First-principles data

r²SCAN run on MnFeAu4Pd3 in P1 finished: magnetic moment per atom = 0.91 μB/atom
r²SCAN run on wolframite-type NiMoO4, +1.6% uniaxial strain along [010], other dimensions held finished: magnetic moment per atom = 0.33 μB/atom
LDA (VWN) run on LaIrSbO6 in P312 finished: magnetic moment per atom = 0.10 μB/atom
r²SCAN run on V2IrNi2Si4 in P3m1, -2% uniaxial strain along [0001] finished: magnetic moment per atom = 0.21 μB/atom
PBEsol+U run on Ag2FeCuP2O8 in P-4 finished: magnetic moment per atom = 0.36 μB/atom
WC run on Cr4PdAlS8 in F-43m, spins parallel finished: magnetic moment per atom = 0.78 μB/atom
GGA-PBEsol run on NbMoCo6 in P4/mmm finished: magnetic moment per atom = 0.42 μB/atom
optB86b-vdW run on CrPt2Sn in Fm-3m (remark: not the ground state) finished: magnetic moment per atom = 0.90 μB/atom
r²SCAN run on IrTl2BiO8 in Cmmm finished: magnetic moment per atom = 0.16 μB/atom
LDA+U run on Ba3FeSn2O9 in P-3m1, at 2.5 GPa finished: magnetic moment per atom = 0.27 μB/atom
WC run on BaFeSbO6 in P312, spins ferromagnetic finished: magnetic moment per atom = 0.33 μB/atom
HSE06+D3(BJ) run on VCdI4 in C2/m finished: magnetic moment per atom = 0.50 μB/atom